Calculated properties

TaHf2S5Te in Cm, no. 8, nanosheet, number of layers: 1 by HSE06+D3(BJ) (remark: doubtful: it includes the strain energy of another functional's geometry) => formation energy -1.3 eV per atom
VTiHf2O8 in Imm2, no. 44 by PBEsol => formation energy -3.1 eV per atom
ZrInSn2 in P4/mmm by MACE-MPA-0 (machine-learned potential) => formation energy -0.2 eV per atom
Ga3AlRu2 in C2, no. 5 by PET-OMat-S+D3(BJ) (machine-learned potential) => formation energy -0.5 eV per atom
VWS4 in Pmma, no. 51 by optB88-vdW (remark: doubtful: it includes the strain energy of another functional's geometry) => formation energy -1.1 eV per atom
Ni3PtPdCo3 in Fmmm, no. 69 by OFR2 (remark: doubtful: it includes the strain energy of another functional's geometry) => formation energy 0.0 eV per atom
BiIn4 in C2/m, no. 12 by PBEsol => formation energy 0.0 eV per atom
AuTi2 in I4/mmm, no. 139 by r²SCAN-L => formation energy -0.3 eV per atom